DFT results

When TiAg2Al (space group P4/mmm) is calculated with HSE06, the lowest optical-branch frequency at the BZ center (negative for an imaginary mode) is 85.81 cm^-1. When Cr3Mo3Si2 (space group R-3) is calculated with SevenNet-0 (machine-learned potential), the cell volume per atom is 13.4 Å^3/atom. When SbOCl (space group P4/nmm) is calculated with LDA, the calculated Eg is 1.75 eV. When Al3GaGe4Se4 (space group R-3m) is calculated with r2SCAN+D3(BJ), the harmonic mean of the directional hole effective masses is 0.212 m₀ and the ΔE relative to the Pm configuration is -0.925 meV/atom. When dimanganese boride (space group Fddd) (shear strain of +2.4% between the [001] and [100] directions) is calculated with PBEsol, the N(E) within ~0.4 eV of EF is 0.972 states/eV per atom, the ΔE vs. the undeformed cell is 2.670 meV/atom and the shearing stress (τ) is 4.191 GPa. We ran rVV10 on C6H4BCl3N2Se (space group C2/m) (under an applied pressure of 4.5 GPa) and found that its lowest optical-branch frequency at the BZ center (negative for an imaginary mode) is 71.77 cm^-1. When SnAu2InBi (space group P3m1) is calculated with HISS, the cell volume per atom is 28.0 Å^3/atom. When Fe2CoNi3 (space group P2/m) is calculated with r²SCAN, the net magnetization is 1.65 Bohr magnetons per atom. When LiTiCoSn (space group F-43m) (on the lattice of LiTiRhSn) is calculated with DD-r2SCANH, the calculated Eg is 1.22 eV. We ran HISS on Mn2FePtNi8 (space group Cm) and found that its calculated Eg is 0.00 eV. When Mg3Hg4STe6 (space group R3m) is calculated with r²SCAN, the CBM effective mass is 0.06 m₀. When Ti6Ga2Se (space group Fm-3m) is calculated with SG4 (remark: without LO-TO splitting), the top zone-centre optical mode is 409 cm^-1. When CdZn7O8 (space group P3m1) (+2% biaxial strain in the (11-20) plane) is calculated with r2SCAN50, the calculated Eg is 4.81 eV. We ran HSE12 on Zr4TiMg5 (space group P4/mmm) (+2% biaxial strain parallel to (001)) and found that its calculated Eg is 0.00 eV. When C4H6O2 (space group P2_1/c) (under an applied pressure of 1.5 GPa) is calculated with rMS-RPBEl, the calculated direct band gap is 5.405 eV. We ran PET-MAD-S 1.6 (machine-learned potential) on KTlAu2I4 (space group I222) (-1.2% biaxial strain parallel to (010)) and found that its ΔE vs. the undeformed cell is 0.639 meV/atom and its half-trace of the in-plane stress tensor (compression negative) is -0.220 GPa. We ran LDA on NbV2Ge6 (space group C222) and found that its calculated Eg is 0.00 eV. When TaNbSe (space group P4mm) (with the lattice vectors of TaNbS) is calculated with r2SCAN+D3(BJ), the N(E) within ~0.2 eV of EF is 0.441 states/eV per atom. We ran r²SCAN on MoSn2 (space group Fddd) and found that its B0 is 126 GPa. We ran AM05 on full-Heusler TiCo2Ga and found that its elastic constant C12 is 167.0 GPa, its elastic constant C44 is 126.6 GPa, its maximum local spin moment is 0.514 μ_B, its Poisson's ratio νH in the Hill approximation is 0.309, its longitudinal sound speed in the polycrystalline material is 6.204 km s⁻¹ and its shear sound speed (polycrystalline) is 3.260 km s⁻¹. We ran r²SCAN on Ni3In2 (space group Fddd) and found that its cell volume per atom is 14.8 Å^3/atom. When tin(II) telluride (space group P2_1/m) is calculated with LDA (remark: doubtful: the gap is so narrow that the bands may be crossed or inverted), the calculated direct band gap is 0.478 eV. In the lab, SnTe (NaCl type, Fm-3m) shows a band gap of 0.3 eV. We ran r2SCAN+D3(BJ)-ATM+SOC on C12H6Te6 (space group C2/c) and found that its cell volume per atom is 18.0 Å^3/atom. We ran r2SCAN+D3(BJ) on WSTe (space group P6_3mc) and found that its Hill shear modulus is 42.13 GPa, its E_Hill is 100.7 GPa, its elastic constant C11 is 194.5 GPa, its elastic constant C12 is 36.64 GPa and its elastic constant C13 is 12.64 GPa.